First-principles data

r2SCAN with HSE06's shift predicts that non-crystalline In0.67Hf0.21Zn0.12Ox (remark: a learned potential made the glass) has a refractive index at 633 nm of 2.091.
r2SCAN with HSE06's shift gives non-crystalline In-Ga-O (cation ratio In:Ga = 73:27) (remark: a learned potential made the glass) a refractive index at 633 nm of 2.080.
r2SCAN with HSE06's shift gives non-crystalline Si0.47La0.39Al0.14Ox (remark: a learned potential made the glass) a refractive index at 633 nm of 1.768.
r2SCAN with HSE06's shift gives non-crystalline indium zinc tin oxide (Zn/(In+Zn+Sn) = 0.36, Sn/(In+Zn+Sn) = 0.25) (remark: a learned potential made the glass) a refractive index at 633 nm of 2.126.
r2SCAN with HSE06's shift predicts that amorphous In55Sn26Si10Al9 oxide (remark: a learned potential made the glass) has a refractive index at 633 nm of 1.996.
r2SCAN with HSE06's shift gives non-crystalline In0.65Ge0.22Hf0.13Ox (remark: a learned potential made the glass) a refractive index at 633 nm of 2.020.
r2SCAN with HSE06's shift predicts that non-crystalline InGaAlOx (In:Ga:Al = 67:17:16) (remark: a learned potential made the glass) has a refractive index at 633 nm of 2.013.
r2SCAN with HSE06's shift gives non-crystalline In0.41Sn0.39Si0.2Ox (remark: a learned potential made the glass) a refractive index at 633 nm of 1.961.
r2SCAN with HSE06's shift predicts that amorphous C42Si35H23 at 2.383 g/cm³ (remark: a learned potential made the glass; this method failed a lab check: refractive index) has a refractive index at 633 nm of 2.470.
r2SCAN with HSE06's shift gives non-crystalline Sn0.44In0.37Zr0.19Ox (remark: a learned potential made the glass) a refractive index at 633 nm of 2.108.
r2SCAN with HSE06's shift gives non-crystalline Zn0.7Hf0.3Ox (remark: a learned potential made the glass) a refractive index at 633 nm of 2.015.
r2SCAN with HSE06's shift gives non-crystalline InMgOx (In:Mg = 85:15) (remark: a learned potential made the glass) a refractive index at 633 nm of 2.095.
r2SCAN with HSE06's shift gives non-crystalline SiH (atomic ratio Si:H = 54:46, 1.951 g/cm3) (remark: a learned potential made the glass; this method failed a lab check: refractive index) a refractive index at 633 nm of 3.027.
r2SCAN with HSE06's shift predicts that non-crystalline SiCNH (atomic ratio Si:C:N:H = 27:33:12:28, 2.450 g/cm3) (remark: a learned potential made the glass; this method failed a lab check: refractive index) has a refractive index at 633 nm of 2.336.
r2SCAN with HSE06's shift gives amorphous Si48La21Y18Al13 oxide (remark: a learned potential made the glass) a refractive index at 633 nm of 1.740.
r2SCAN with HSE06's shift predicts that amorphous Ga67In18Zn9Al6 oxide (remark: a learned potential made the glass) has a refractive index at 633 nm of 1.924.
r2SCAN with HSE06's shift predicts that non-crystalline In0.61Si0.2Mg0.19Ox (remark: a learned potential made the glass) has a refractive index at 633 nm of 1.906.
r2SCAN with HSE06's shift gives non-crystalline Zn0.59Al0.23Zr0.18Ox (remark: a learned potential made the glass) a refractive index at 633 nm of 1.943.
r2SCAN with HSE06's shift predicts that non-crystalline ZnMgOx (Zn:Mg = 71:29) (remark: a learned potential made the glass) has a refractive index at 633 nm of 1.958.